NaSrSb (P-62m) | HSE06 | calculated energy gap: 1.58 eV
K2W2O7 (P21/c) | HSE06 | calculated energy gap: 3.82 eV
Eu2Be2GeO7 (No. 113) | r2SCAN | calculated energy gap: 0.67 eV
Sr3Al2As4 (No. 15) | HSE06 | calculated energy gap: 1.78 eV
Ag5CuBr8 (No. 82) | HSE06 | calculated energy gap: 0.00 eV
RuIr (No. 59) | r2SCAN | calculated energy gap: 0.00 eV
AlTi2O4 (No. 82) | HSE06 | calculated energy gap: 1.14 eV
Li2TlBiCl6 (No. 148) | HSE06 | calculated energy gap: 4.10 eV
Al7BN8 (No. 8) | GW (G₀W₀@r2SCAN) | calculated energy gap: 5.83 eV
CaCoN (No. 123) | HSE06 | calculated energy gap: 0.76 eV
LaMgNi (No. 51) | r2SCAN | calculated energy gap: 0.00 eV
MnGaSn2S5 (No. 36) | HSE06 | calculated energy gap: 0.00 eV